Calculated properties

monoclinic intermetallic Ti3Nb2Ru5 in P2/m, no. 10 by AM05+SOC => DOS within ~0.4 eV of EF 0.830 states/eV per atom
WMoP3As in Cm by GGA-PBE => DOS within ~0.4 eV of EF 0.363 states/eV per atom
trigonal HfZrSe3Te in P3m1, no. 156 by r²SCAN => DOS within ~0.4 eV of EF 0.156 states/eV per atom
hexagonal MoN (molybdenum mononitride) in P63/mmc, no. 194 by r²SCAN => DOS within ~0.4 eV of EF 0.413 states/eV per atom
cubic zirconium cobalt silicide (Zr4Co7Si6) in Im-3m, no. 229, neutral Si antisite on the Co site (Si_Co) (6-fold site), supercell size: 34 atoms by GGA-PBEsol => DOS within ~0.4 eV of EF 0.640 states/eV per atom
tetragonal zirconium nickel arsenide (ZrNi4As2) in P42/mnm, no. 136 by GGA-PBE => DOS within ~0.4 eV of EF 0.729 states/eV per atom
tetragonal tungsten germanide (W2Ge3) in I4/mmm, no. 139 by SCAN => DOS within ~0.4 eV of EF 0.512 states/eV per atom
tetragonal Ni11Ge2Te4 in P4mm, no. 99 by PBE+D3(BJ) => DOS within ~0.4 eV of EF 0.652 states/eV per atom
HfSeTe, 2D slab by DFT-LDA => DOS within ~0.4 eV of EF 0.240 states/eV per atom
R8 Ge in R-3, As substituting for Ge (site 2 of 2), 1 in 32 by GFN1-xTB (tight binding) => DOS within ~0.4 eV of EF 0.194 states/eV per atom
AlB2-type HfB2 in P6/mmm by MS2 => DOS within ~0.4 eV of EF 0.089 states/eV per atom
orthorhombic CoTe2 in Pnnm, Ni substituting for Co, 25% Ni by DFT-LDA => DOS within ~0.4 eV of EF 0.741 states/eV per atom, net spin magnetic moment per cell 0.000 μ_B, max. atomic spin moment ms 0.000 μ_B
Ru3Al in Fm-3m, neutral Ru vacancy (next to 8 Ru), 32-atom cell by r²SCAN => DOS within ~0.4 eV of EF 1.099 states/eV per atom
LiGa in Fd-3m, neutral Ga-on-Li antisite, 32-atom cell by DFT-LDA => DOS within ~0.4 eV of EF 0.203 states/eV per atom
tetragonal calcium manganese iron silicide (Ca2MnFeSi2) in P-4m2, no. 115, Ni atom occupying a Fe lattice site (Ni_Fe), 1-in-4 replacement by GGA-PBE => DOS within ~0.4 eV of EF 0.652 states/eV per atom, spin polarization P close to the Fermi level -15.19 %, net spin magnetic moment per cell 11.04 μ_B, max. atomic spin moment ms 2.225 μ_B
SnSiGe2 in P3m1, Nb substituting for Sn, under +2% of biaxial strain in the (0001) plane, 1 in 9 by r²SCAN => DOS within ~0.4 eV of EF 0.144 states/eV per atom